Computed values

At the DFT (r2SCAN) level, 2H-ScCuO2 in #194 (under biaxial strain of -1.2% in the (10-10) plane) (remark: without LO-TO splitting) shows a highest zone-center phonon of 772 cm-1. According to rigid-ion Morse (force field), monoclinic GeSi3O8 in #12 has a volume of 8.6 Å³/atom. At the DFT-PBEsol level, tetragonal HfTi2NbN4 in #99 shows a volume of 10.2 Å³/atom. At the DFT-PBEsol level, MnFe2Al in I4/mmm shows a volume of 11.0 Å³/atom. At the PET-OMat-S (machine-learned potential) level, tetragonal HgZn2SeTe2 in #119 shows a formation energy of -0.41 eV/atom. At the HSE06@PBE level, α-germanium telluride in #160 shows a theoretical smallest direct gap of 0.762 eV. At the DFT-PBE level, hexagonal ZrTaN2 in #187 (-1.5% axial strain in the [11-20] direction) (remark: without LO-TO splitting) shows a highest zone-center phonon of 642 cm-1. According to PBE+D3(BJ), GaAlSe3 in R-3c (remark: doubtful: it includes the strain energy of another functional's geometry) has a formation energy of -0.52 eV/atom.